Calculated properties

## amorphous InGaZnO4 of low density (5.24 g/cm³), Zn atom (neighbours O at 1.94, 2.05 and 2.09 Å; H at 1.54 Å; nearest metal Ga at 2.70 Å; 1.54 Å from the defect) at an O vacancy with one H 2.5 Å away (charge -1; as H on metal; the missing O was bonded to 2 In and 2 Zn; the metals nearest to the vacant site are In at 1.7 Å, Zn at 1.8 Å, In at 2.1 Å, Zn at 2.3 Å and Ga at 3.4 Å)
r2SCAN ΔSCF results
remark: not checked against measurements; a learned potential made the glass; it may ionize in a larger cell; metals trap two of the electrons, and in HSE06 such forms are almost never as stable as charge +1; without the cell's charged background, about 0.2 eV higher per unit of positive charge
core-level Zn 2p binding-energy shift (relative to its element's mean in the defect-free film): -0.53 eV

## amorphous In-Zn mixed oxide with a molar In-to-Zn ratio of 2:1, Zn atom (neighbours O at 1.95, 1.96, 2.01 and 2.07 Å; nearest metal Zn at 2.89 Å), pristine, quenched model 4
LAK ΔSCF on r2SCAN geometries results
remark: not checked against measurements; a learned potential made the glass
core-level Zn 2p binding-energy shift (relative to its element's mean in the defect-free film): -0.08 eV